We ran HSE06 hybrid DFT on a neutral vacancy on the indium sublattice in AgZn4In [No. 216] (pure-element reservoirs, 24-atom supercell) (remark: doubtful: it includes the strain energy of another functional's geometry) and found that its E_f is -0.1 eV. When a neutral hafnium-on-titanium antisite (next to 4 S and 2 Se) in a sheet of Hf3Ti2S4Se6 (pure-element reservoirs, 30-atom supercell) is calculated with r2SCAN meta-GGA, the E_f is -0.9 eV. When a neutral Cu vacancy (next to 10 Cu and 2 Rh) in RhCu7 [Fm-3m] (32-atom cell, Rh-rich) is calculated with r2SCAN meta-GGA, the E_f is 1.4 eV. We ran DFT (PBEsol) on a neutral palladium-on-molybdenum antisite in PdMoP2 [No. 194] (pure-element reservoirs, 32-atom supercell) and found that its E_f is 2.1 eV. We ran PET-OMat-S (machine-learned potential) on a neutral vacancy on the nickel sublattice in EuNiGe3 [No. 107] (pure-element reservoirs, 25-atom supercell) and found that its E_f is 1.7 eV. We ran DFT (PBEsol) on a neutral vacancy on the gold sublattice in ScAu4Zn3 [No. 123] (pure-element reservoirs, 32-atom supercell) and found that its E_f is 0.9 eV. When a neutral zinc-on-tin antisite (4-fold site) in Sr2Rh4ZnSn3 [No. 115] (pure-element reservoirs, 30-atom supercell) is calculated with MACE-MPA-0 (machine-learned potential), the E_f is 0.6 eV. When a neutral vacancy on the indium sublattice (site 4 of 8) in Au5In8Sb2 [No. 8] (pure-element reservoirs, 45-atom supercell) is calculated with r2SCAN meta-GGA, the E_f is 0.1 eV. We ran optPBE-vdW on a neutral scandium-on-magnesium antisite in MgSc2Zn [No. 123] (pure-element reservoirs, 32-atom supercell) (remark: doubtful: it includes the strain energy of another functional's geometry) and found that its E_f is 0.6 eV. When neutral hydrogen at an interstitial site in La3CuN3 [No. 123] (pure-element reservoirs, 28-atom supercell) is calculated with optPBE-vdW (remark: doubtful: it includes the strain energy of another functional's geometry), the E_f is -0.2 eV. When a neutral vacancy on the silicon sublattice (3-fold site) in YAlSi2 [No. 164] (pure-element reservoirs, 32-atom supercell) is calculated with HSE06 hybrid DFT (remark: doubtful: it includes the strain energy of another functional's geometry), the E_f is -0.3 eV. When a neutral Pt interstitial in PtPd3Se8 [C2/m] (36-atom cell, from the pure elements) is calculated with optB88-vdW (remark: doubtful: it includes the strain energy of another functional's geometry), the E_f is 1.0 eV. We ran r2SCAN+SOC on a neutral vacancy on the barium sublattice in BaAgAl3 [No. 107] (pure-element reservoirs, 25-atom supercell) and found that its E_f is 3.4 eV. When a neutral titanium-on-tantalum antisite in Hf2TiTaN [No. 123] (pure-element reservoirs, 30-atom supercell) is calculated with vdW-DF (remark: doubtful: it includes the strain energy of another functional's geometry), the E_f is -0.1 eV. We ran DFT (PBEsol) on a neutral vacancy on the zinc sublattice (site 1 of 6) in MgZn6O7 [No. 160] (pure-element reservoirs, 42-atom supercell) and found that its E_f is 5.5 eV. When a neutral ruthenium-on-antimony antisite in Mg2RuCoSb2 [No. 15] (pure-element reservoirs, 24-atom supercell) is calculated with r2SCAN meta-GGA (remark: doubtful: it includes the strain energy of another functional's geometry), the E_f is 2.4 eV. When neutral hydrogen at an interstitial site in LaPbSbO6 [No. 149] (pure-element reservoirs, 27-atom supercell) is calculated with HSE06 hybrid DFT (remark: doubtful: it includes the strain energy of another functional's geometry), the E_f is 0.0 eV. We ran PET-MAD-S 1.6 (machine-learned potential) on a neutral titanium-on-molybdenum antisite in TiMoCN [No. 164] (pure-element reservoirs, 32-atom supercell) and found that its E_f is -1.6 eV. We ran PET-MAD-S 1.6 (machine-learned potential) on neutral nitrogen at an interstitial site in SrMg6Al2 [No. 123] (pure-element reservoirs, 72-atom supercell) and found that its E_f is -1.3 eV. We ran r2SCAN+D3(BJ) on a neutral Nb vacancy in NbW3 [P42/mmc] (32-atom cell, Nb-rich) and found that its E_f is 3.3 eV. When a neutral Se-on-Pt antisite in a sheet of HfSnPtSe6 (36-atom cell, from the pure elements) is calculated with HSE06 hybrid DFT, the E_f is 2.3 eV. When a neutral vacancy on the cobalt sublattice (next to 1 Co and 7 Sn) in Co3Sn4 [No. 166] (supercell size: 28 atoms, chemical potential limit: Sn-rich) is calculated with DFT (PBEsol), the E_f is 0.4 eV. We ran DFT-LDA on a neutral S vacancy (next to 1 Cd and 3 Zn) in Cd2ZnSSe2 [P3m1] (36-atom cell, from the pure elements) (remark: doubtful: it includes the strain energy of another functional's geometry) and found that its E_f is 3.1 eV. We ran PET-MAD-S 1.6+D3(BJ) (machine-learned potential) on a neutral vacancy on the tellurium sublattice in SbTeBr [No. 12] (pure-element reservoirs, 36-atom supercell) and found that its E_f is 1.4 eV. We ran r2SCAN meta-GGA on a neutral vacancy on the platinum sublattice (next to 8 Pt, 2 V and 2 Zr) in ZrVPt6 [No. 123] (pure-element reservoirs, 32-atom supercell) and found that its E_f is 2.0 eV. We ran r2SCAN meta-GGA on a neutral vacancy on the barium sublattice in K2BaThS4 [No. 10] (pure-element reservoirs, 32-atom supercell) and found that its E_f is 8.0 eV. When a neutral vacancy on the tungsten sublattice (next to 6 Se) in W3MoSSe7 [No. 8] (pure-element reservoirs, 24-atom supercell) is calculated with MS-B86bl (remark: doubtful: it includes the strain energy of another functional's geometry), the E_f is 4.6 eV. When a neutral Hg interstitial in Cd2HgZn3S6 [Pm] (24-atom cell, from the pure elements) is calculated with BEEF-vdW (remark: doubtful: it includes the strain energy of another functional's geometry), the E_f is 3.5 eV. When a neutral aluminum-on-silver antisite (next to 6 Ag, 1 Al and 7 Mg) in Mg3Ag4Al [No. 166] (pure-element reservoirs, 32-atom supercell) is calculated with optPBE-vdW (remark: doubtful: it includes the strain energy of another functional's geometry), the E_f is 0.8 eV. We ran DFT (PBEsol) on a neutral vacancy on the oxygen sublattice (site 2 of 8) in Mg5Zn3O8 [No. 6] (pure-element reservoirs, 32-atom supercell) and found that its E_f is 5.3 eV. We ran OFR2 on a neutral vacancy on the ytterbium sublattice in AlB2-type ytterbium diboride (supercell size: 54 atoms, chemical potential limit: B-rich) (remark: doubtful: it includes the strain energy of another functional's geometry) and found that its E_f is 2.3 eV. We ran SCAN+rVV10 on a neutral vacancy on the hafnium sublattice (site 2 of 2) in Hf2TaNbO8 [No. 35] (pure-element reservoirs, 24-atom supercell) (remark: doubtful: it includes the strain energy of another functional's geometry) and found that its E_f is 2.6 eV.